Simulation summary

Na5OI2Br (space group No. 71); r2SCAN+rVV10; energy separation between the two highest valence bands 0.00 eV
C4H14Br4N2Pd (space group P21/c); r2SCAN+rVV10; calculated smallest direct gap 1.32 eV